We ran r2SCAN with independent particles and HSE06's gap, at 589 nm on LiMg4Au3Al4O12 [C2/m] and found that its birefringence at 589 nm (if below the direct band gap) is 0.484 and its sub-direct-gap refractive index n(589 nm) is 2.39. When orthorhombic U<sub>3</sub>BaK<sub>4</sub>O<sub>12</sub> [Fmm2, #42] is calculated with r2SCAN+rVV10 with independent particles and HSE06's gap, at 589 nm, the birefringence at 589 nm (if below the direct band gap) is 0.023 and the sub-direct-gap refractive index n(589 nm) is 1.90. When monoclinic Zr<sub>2</sub>CaO<sub>5</sub> [P2<sub>1</sub>/c, #14] is calculated with r2SCAN with independent particles and HSE06's gap, at 589 nm, the birefringence at 589 nm (if below the direct band gap) is 0.034 and the sub-direct-gap refractive index n(589 nm) is 2.15. We ran r2SCAN with independent particles and HSE06's gap, at 589 nm on monoclinic AuBa<sub>2</sub>O<sub>3</sub> [C2/m, #12] and found that its birefringence at 589 nm (if below the direct band gap) is 0.754 and its sub-direct-gap refractive index n(589 nm) is 2.49. When orthorhombic NbLuO<sub>3</sub> [Amm2, #38] is calculated with r2SCAN with independent particles and HSE06's gap, at 589 nm, the birefringence at 589 nm (if below the direct band gap) is 1.161 and the sub-direct-gap refractive index n(589 nm) is 2.91. When orthorhombic Dy<sub>9</sub>S<sub>8</sub>F<sub>11</sub> [Imm2, #44] is calculated with r2SCAN+rVV10 with independent particles and HSE06's gap, at 589 nm (remark: 4f levels left out), the birefringence at 589 nm (if below the direct band gap) is 0.230 and the sub-direct-gap refractive index n(589 nm) is 2.37. When GaO [P42/m] is calculated with r2SCAN with independent particles and HSE06's gap, at 589 nm, the birefringence at 589 nm (if below the direct band gap) is 0.015 and the sub-direct-gap refractive index n(589 nm) is 1.95. We ran r2SCAN with independent particles and HSE06's gap, at 589 nm on LaTcO5 [Cc] and found that its birefringence at 589 nm (if below the direct band gap) is 0.442 and its sub-direct-gap refractive index n(589 nm) is 2.49. We ran r2SCAN with independent particles and HSE06's gap, at 589 nm on orthorhombic ReW<sub>2</sub>TaS<sub>8</sub> [Amm2, #38] and found that its birefringence at 589 nm (if below the direct band gap) is 1.125 and its sub-direct-gap refractive index n(589 nm) is 3.64.